Simulation summary

KS4SiY [P2_1, monoclinic] / r2SCAN / slope of Eg versus pressure: -41.9 meV/GPa / calculated volume deformation potential of the band gap aV: 1.08 eV / calculated slope of the minimum direct gap vs. ln(V/V0): 0.95 eV / bulk modulus −V(∂P/∂V): 25.8 GPa